{"formula": "PbSnO3", "sg": "C2/m", "case": "at 6 GPa", "xc": "OFR2", "remark": "doubtful: it includes the strain energy of another functional's geometry", "enthalpy relative to the Fd-3m structure [meV/atom]": -87.97}